Computed values

Within r²SCAN shifted to the HSE06 gap, hexagonal KLaO2 (P63/mmc) is found to have a no(589 nm) of 1.90 and a real part of the refractive index for E ∥ c at 589 nm of 1.80.
rhombohedral KBa3RuO6 (R-3c) was studied in r²SCAN, where its volume equals 17 A^3/atom.
tetragonal HoB4 (P4/mbm) was studied in r²SCAN (remark: metallic, and in good metals electrons carry most of the heat), where its Pugh's ratio B/G equals 1.26, its longitudinal wave speed cL equals 7.47 km/s, its transverse acoustic velocity equals 4.64 km/s, its mean acoustic wave velocity equals 5.11 km/s, its Debye characteristic temperature equals 706 K and its κL,min equals 2.0 W/m·K.
Within r²SCAN+U, rhombohedral Ce6WO12 (R-3) is found to have an oxygen 2p occupation number per atom of 4.8 and an EF-referenced center of mass of the occupied O 2p partial DOS of -4.25 eV.
Within r²SCAN+rVV10, triclinic CsTlSnS3 (P-1) is found to have an occupied Sn 5s band centre relative to the VBM of -8.19 eV, a tin 5p occupation number per atom of 2.0, a sulfur 3p occupation number per atom of 4.7 and an occupied S 3p band centre relative to the VBM of -1.83 eV.
Within r²SCAN, Chevrel phase HoMo6S8 is found to have a shear modulus G of 47.4 GPa, a Young's modulus of 122 GPa, a lateral contraction ratio ν of 0.29, a density ρ of 6.10 g/cc, an inverse volume compressibility of 92.2 GPa and a universal elastic anisotropy index of 1.3.
Within r²SCAN, orthorhombic SnB5O7F3 (Cmc21) is found to have a calculated Eg^dir of 5.57 eV and a calculated band gap in the presence of spin-orbit coupling of 5.27 eV.
Within HSE, KAgTiF6 (P312) is found to have a calculated Eg^dir of 4.64 eV, a calculated band gap in the presence of spin-orbit coupling of 4.50 eV and a calculated minimum direct band gap with spin-orbit coupling of 4.53 eV.
Within r²SCAN+rVV10, LaTe3 (Cmcm) is found to have a volume-normalized absorption cross section of a small nanosphere in water (400–700 nm) of 26 μm²/μm³ and a volume-normalized absorption cross section of a small nanosphere in water (700–1350 nm) of 1.9 μm²/μm³.
Within r²SCAN+U, orthorhombic BaCo2O4 (Pmmn) is found to have a bulk modulus B0 of 149 GPa.
triclinic C6H10Cu4I4N8S2 (P-1) was studied in r²SCAN+rVV10, where its second-order elastic constant C24 equals -0.5 GPa, its second-order elastic constant C25 equals -1.5 GPa, its second-order elastic constant C26 equals 0.9 GPa, its second-order elastic constant C34 equals 4.3 GPa, its second-order elastic constant C35 equals -1.3 GPa and its second-order elastic constant C36 equals 1.7 GPa.
orthorhombic Ru5AuAl6 (Immm) was studied in r²SCAN, where its second-order elastic constant C44 equals 123 GPa, its second-order elastic constant C55 equals 129 GPa and its second-order elastic constant C66 equals 113 GPa.
Y4CuZn2Al (R-3m) was studied in r²SCAN, where its second-order elastic constant C11 equals 121 GPa, its second-order elastic constant C12 equals 46.2 GPa, its second-order elastic constant C13 equals 33.6 GPa, its second-order elastic constant C33 equals 134 GPa, its second-order elastic constant C44 equals 34.5 GPa and its second-order elastic constant C14 equals -12.0 GPa.
cubic AuSbAs (P213) was studied in r²SCAN, where its electronic DOS at the Fermi energy equals 0.47 per eV per atom.
Within r²SCAN+rVV10 shifted to the HSE06 gap, rhombohedral Na3Tm3TeSe8 (R-3m) is found to have a no(589 nm) of 3.58 and a real part of the refractive index for E ∥ c at 589 nm of 2.83.
Ba5(AsO4)3S (P21/m) was studied in HSE, where its maximum magnitude of the atomic-sphere moment μ(S) equals 0.77 μ_B.
Within r²SCAN, monoclinic CuMgV2O7 (P2/c) is found to have an enthalpy of formation of -2.3 eV/atom.
Within r²SCAN+rVV10, rhombohedral K3CePa3Se8 (R-3m) is found to have a calculated bandgap energy of 0.0 eV.
Within r²SCAN, rhombohedral Ag2Au3F6 (R-3c) is found to have a DOS(EF) (with SOC) of 0.42 per eV per atom.
orthorhombic Ba3P3I2 (Pnma) was studied in r²SCAN+rVV10, where its free-carrier plasma frequency equals 1.23 eV, its rms band velocity at the Fermi level equals 3.44 ×10⁵ m/s, its ρ0λ product equals 114 ×10⁻¹⁶ Ω m², its lowest free-carrier plasma energy equals 0.11 eV, its maximum plasma energy ħω_p equals 2.03 eV and its ρλ product along the best axis equals 41.2 ×10⁻¹⁶ Ω m².
orthorhombic Bi2NiO6 (Pnnm) was studied in r²SCAN+U, where its CBM effective mass equals 1.30 m₀.
Within r²SCAN, tetragonal BaAl2Si2 (I4/mmm) is found to have an average Bader volume of Ba of 25.5 Å³, an average Bader volume of Al of 14.2 Å³ and an average Bader volume of Si of 28.9 Å³.
C6H6BrCdNO3 (P-1) was studied in r²SCAN+rVV10, where its calculated bandgap energy equals 3.7 eV.
orthorhombic CaNi2Ga5 (Immm) was studied in r²SCAN, where its worst-axis ρ0λ equals 20.1 ×10⁻¹⁶ Ω m².
Within r²SCAN, BaPtAl2 (Cmcm) is found to have a second-order elastic constant C44 of 24.1 GPa, a second-order elastic constant C55 of 58.3 GPa and a second-order elastic constant C66 of 13.5 GPa.
Within r²SCAN, LiAg2PS4 (I-4) is found to have a CBM effective mass of 0.36 m₀.
tetragonal Ca2MoNi3P4 (P-4m2) was studied in r²SCAN, where its second-order elastic constant C11 equals 205 GPa, its second-order elastic constant C12 equals 89.5 GPa, its second-order elastic constant C13 equals 88.1 GPa, its second-order elastic constant C33 equals 212 GPa, its second-order elastic constant C44 equals 71.2 GPa and its second-order elastic constant C66 equals 66.1 GPa.
cubic V6IrGe (Pm-3) was studied in r²SCAN, where its shear modulus G equals 108 GPa, its Young's modulus equals 280 GPa, its lateral contraction ratio ν equals 0.29, its density ρ equals 8.85 g/cc, its inverse volume compressibility equals 224 GPa and its universal elastic anisotropy index equals 0.13.
Within r²SCAN+rVV10, monoclinic C14H8Br2F2O2 (P21/c) is found to have an EFG Vzz (O) of 17.7 ×10²¹ V/m², an EFG asymmetry parameter η at the O site of 0.76, an unsigned quadrupole coupling constant (QCC) of O of 11.0 MHz, a highest NQR transition frequency for O of 3.02 MHz, an EFG Vzz (Br) of 73.7 ×10²¹ V/m² and an EFG asymmetry parameter η at the Br site of 0.05.
Within r²SCAN+rVV10, Sr12Bi4PN3 (Im-3m) is found to have a bismuth 6s occupation number per atom of 1.8, an occupied Bi 6s band centre relative to the VBM of -10.22 eV, a bismuth 6p occupation number per atom of 4.8, an occupied Bi 6p band centre relative to the VBM of -1.72 eV, a phosphorus 3p occupation number per atom of 5.0 and an occupied P 3p band centre relative to the VBM of -1.31 eV.
tetragonal RbMg4BiSb2 (P4/mmm) was studied in r²SCAN+rVV10, where its EFG Vzz (Rb) equals 0.37 ×10²¹ V/m², its EFG asymmetry parameter η at the Rb site equals 0.00, its unsigned quadrupole coupling constant (QCC) of Rb equals 1.18 MHz, its highest NQR transition frequency for Rb equals 0.592 MHz, its EFG Vzz (Mg) equals -1.76 ×10²¹ V/m² and its EFG asymmetry parameter η at the Mg site equals 0.33.
Within HSE, Ba2AuP (Fm-3m) is found to have a calculated bandgap energy of 1.0 eV.